Calculated properties

Compound & Space group & System & Method & Remark & Result \\
\hline
reaction Rh(C2H4)2(Cp)* → Rh(C2H4)(Cp)* + C2H4* on Rh(111) precovered with 3.8 NH per nm² & - & periodic surface cell of 1.57 square nanometres & harmonic transition-state theory on optB88-vdW//rev-vdW-DF2 & the same calculation in rev-vdW-DF2 missed its lab check on clean surfaces' barriers; any barrier to entering the layer is left out; only an estimate, as no saddle converged; may be too fast, as any rise to the separated fragments isn't counted & log10 of the reaction probability per collision from the gas (300 °C, if the layer doesn't block it) -3.2 \\
hydroxylated anatase TiO$_2$(001) with 4.7 μ1-OH per nm² & - & etch step *Ti + *OH + HBr(g) → *Ti-Br + H2O(g) (HBr turning OH into H2O), in-plane supercell area: 1.28 nm2 & r2SCAN+rVV10 & not checked against measurements; a barrierless path may exist; a higher saddle may lie on the way; the saddle covers only a later part of the step; the saddle covers only part of the step & reverse barrier (from the adsorbed products) 0.41 eV \\
the Σ5 (430)/(100)[001] asymmetric tilt grain boundary in fcc Au & - & - & r²SCAN & not checked against measurements & work of separation 1.66 J/m² \\
OH-terminated α-cristobalite SiO$_2$(101) bearing 4.9 single Si–OH groups per square nanometer & - & C atom (in C2H8NSi; bonded to 3 H and N; one of 2 alike) of the adsorbed product of the step O-SiH(NMe2)2* → O-SiH2(NMe2)* + MeN=CH2 (earlier: SiH(NMe2)3 binds at O-H and loses NMe2 as HNMe2), at a coverage of 0.61/nm² & PBEsol ΔSCF on r2SCAN+rVV10 geometries & its lab check passed, but had no case like this; the product may have lower forms & core-level C 1s binding energy (from the vacuum level of the adsorbate-free surface, calibrated to one measured line) 291.34 eV \\
Si-site As at the (110) twin boundary in NiSi (MnP structure type) & - & solute concentration at the boundary of 1 atom/0.68 nm² & GGA-PBEsol & not checked against measurements; the fracture surfaces are metastable & Rice-Wang change in the work of separation per solute atom (negative if embrittling) (solute at its most stable site on either fracture surface) -1.16 eV \\
a-InGaZnO$_4$ obtained at a quenching rate of 270 K ps⁻¹ & - & Ga atom (bonded to 4 O at 1.82 to 1.90 Å), pristine structure from quench run 1 & HSE06 on r2SCAN geometries & such values missed their lab check; a learned potential made the glass & quadrupole coupling C_Q of ⁷¹Ga 15.8 MHz \\
amorphous Si3N4 with 4.3 NH2 and 4.3 NH per nm² & - & bis(ethylbenzene)molybdenum adsorbed on a full inhibitor layer of acetylacetone (enol) (bound by Hacac + NH2* → C5H7O2* + NH3; 3.4 per nm²), 1.16 nm² cell & r2SCAN+rVV10 & one patch of a glass that a learned potential made; the slab has a lower form & shortest distance from the molecule's H to an inhibitor's O 2.27 Å; height of the precursor's Mo above the undisturbed layer's top heavy atom 2.4 Å; net Bader charge of the adsorbed molecule 0.03 e \\
parallel bilayer of H-MoTe2 midway between AbA BcB and AbA CaC stacking & - & out-of-plane pressure of 8 GPa, stacking labeled bottom to top, anions in uppercase & optB86b-vdW & not checked against measurements; sensitive to the choice of valence shells & energy (enthalpy) relative to AbA BcB stacking 94.20 meV per unit cell; interlayer spacing between the facing atomic planes 2.980 Å \\
In-Zn-O in the amorphous phase (In:Zn at. ratio 1:3) & - & O atom (bonded to 4 Zn; to 3 Zn without the defect; 3.79 Å from the defect) at interstitial H (charge +1; as a hydroxyl; nearest metals Zn at 2.4 Å, Zn at 2.5 Å, Zn at 2.6 Å, In at 2.7 Å and Zn at 2.8 Å) & r²SCAN & such values missed their lab check; a learned potential made the glass; includes a lasting rearrangement of the glass & quadrupole coupling C_Q of ¹⁷O 4.34 MHz; field-gradient asymmetry η 0.67 \\
a Si dangling bond (backed by three O) near the interface of SiO2 on the polar faces of 4H-SiC & - & 4.6 Å into the amorphous SiO2 from interface 1, the Si face, (0001), of 4H-SiC against SiO2, total charge 0, reaction: Si• + HF → Si-F + H & r2SCAN+rVV10 + transition-state theory with a kT/h prefactor & one path at one site in one model; the released atom ends up bonded, not free; an end point may not be fully relaxed; more than one step, with one saddle converged; the reactants have a lower arrangement; not checked against measurements & log10 of the zero-point-corrected forward rate per second (at 125 °C) 4.4; log10 of the zero-point-corrected forward rate per second (at 400 °C) 8.1 \\
post-reaction complex for the gas-phase ligand metathesis NbBr$_5$ + Zn(C$_2$H$_5$)$_2$ → Nb(C$_2$H$_5$)Br$_4$ + Zn(C$_2$H$_5$)Br & - & spin singlet & PW6B95-D3(BJ)//ωB97X-D3(BJ) & not checked against measurements & enthalpy at 298 K relative to the separated reactants -128.4 kJ/mol \\
Al on N's site in a stack of monoclinic HfO$_2$(010) between TiN(001) electrodes & - & 2.4 Å from the electrode's outer plane at interface 1, at a site bonded to 5 Ti, 9.4×10¹³ per cm² & GGA-PBEsol & one site in one model; the defect moves or rebonds away from this site; only its sign was checked against measurements & shift of the electron barrier (positive if the effective work function rises) 0.10 eV \\
clean (100)-oriented TiN surface & - & MoCl5 adsorbed on a full inhibitor layer of butanethiol (bound by BuSH → C4H9S* + ½ H2; 5.6 per nm²), less one molecule per cell,, 1.78 nm² periodic slab model & transition-state theory on rev-vdW-DF2//r2SCAN+rVV10 & not checked against measurements; the adsorbed precursor is ionized, so this holds only at about one per cell; the reference layer relaxed to a lower form; with estimated vibrations & Arrhenius activation energy of molecular desorption (400 °C) 0.76 eV; log10 of the rate constant of molecular desorption in s⁻¹ (250 °C) 9.5; log10 of the rate constant of molecular desorption in s⁻¹ (400 °C) 11.1; log10 of the rate constant of molecular desorption in s⁻¹ (550 °C) 12.2 \\
gas-phase reaction PCl3 + HF → PFCl2 + HCl & - & - & PBE0-D3(BJ) & - & reaction enthalpy at 298 K -24.7 kJ/mol; reaction entropy at 298 K and 1 bar 10 J/(mol K) \\
gaseous V(NEtMe) & - & name: (ethylmethylamido)vanadium & ωB97X-D3(BJ) & - & zero-point energy 2.994 eV \\
the gas-phase dissociative ionization e⁻ + c-C3F6O → C3F5O (SMILES FC(F)(F)[C]1OC1(F)F) + F⁺ + 2 e⁻ & - & parent molecule: hexafluoropropylene oxide & r2SCAN-D4//ωB97X-D3(BJ) & - & thermochemical threshold energy at 0 K 22.45 eV \\
layered hexagonal (held flat) Ga0.75Sc0.25N with Al on 50% of the cation sites & - & stress-free, one quasi-random Al24Sc12Ga12N48 cell & r2SCAN+rVV10 & not checked against measurements & energy relative to the wurtzite phase 172.1 meV per formula unit \\
initially unpassivated platinum (111) surface with chlorine adsorbed to an areal density of 15.0 atoms/nm² & - & in-plane supercell area: 0.80 nm2 & r2SCAN+rVV10 & a rebuilt layer, which a real surface needn't reach; r2SCAN+rVV10's magnetism here may be an artefact & mean Bader charge before the modification (lifted surface Pt bonded to 4 Cl of the added atoms) -0.06 e; mean Bader charge after the modification (lifted surface Pt bonded to 4 Cl of the added atoms) 0.70 e \\
Yb-doped, O-deficient tetragonal HfO$_2$ (P42/nmc) with Yb on 6.25% of cation sites and compensating vacancies on 1.56% of O sites & - & unstressed, disorder represented by a single Hf$_{30}$Yb$_2$O$_{63}$ quasirandom cell & HSE06 on r2SCAN+rVV10 geometries & not checked against measurements; 4f levels left out & calculated band gap (counting any defect levels) 6.0 eV \\
IrF$_6$ adsorbed on Ir(111) with an Si precoverage of 7.8 nm⁻² & - & periodic surface cell of 1.03 square nanometres & rev-vdW-DF2 & the surface itself rearranges; an adsorbed state may be short-lived; it may split as it lands & shortest bond from adsorbate Ir to surface Si 2.54 Å; shortest bond from adsorbate F to surface Si 1.63 Å; longest Ir-F bond length within the adsorbate 2.34 Å \\
Sn replacing Si at the (011) twin boundary of C54-type TiSi$_2$ & - & 3.53 solute atoms per square nanometre, a-axis shortest, c-axis longest & LAK + Landauer transport & the same calculation in r2SCAN missed its lab check on pure metals' clean boundaries; may not be converged & specific resistance added to the clean boundary's 0.164 fΩ m²; specific resistance 0.978 fΩ m²; mean electron reflection probability 37.6 %; Landauer conductance per area 0.3842 ×10¹⁵ S/m² \\
Pca2₁ ZrO$_2$ with 9.38% Ni on cation sites, compensated by vacancies on 4.69% of O sites & - & unstressed, disorder represented by a single Zr$_{29}$Ni$_3$O$_{61}$ quasirandom cell & r²SCAN & - & mean static permittivity (at fixed strain) 29.3; static permittivity along the long axis a (at fixed strain) 21.8; static permittivity along b (at fixed strain) 26.5; static permittivity along the polar axis c (at fixed strain) 39.5 \\
the reaction Al(iPr-amd)(C2H5)* → Al(iPr-amd)* + C2H5* on Al/Co-terminated CoAl(110) & - & iPr-amd: N,N'-diisopropylacetamidinate & optB88-vdW//rev-vdW-DF2 & this method puts whole depositions too far uphill & reaction energy (each species adsorbed separately) -0.25 eV \\
CdTe & F$\bar{4}$3m & [111] tensile deformation with full transverse and shear relaxation & GGA-PBEsol & - & true tensile stress (at 1% tensile strain) 0.52 GPa; true tensile stress (at 2.5% tensile strain) 1.31 GPa; true tensile stress (at 5% tensile strain) 2.63 GPa; true tensile stress (at 7.5% tensile strain) 3.93 GPa; true tensile stress (at 10% tensile strain) 5.14 GPa; true tensile stress (at 12.5% tensile strain) 6.18 GPa \\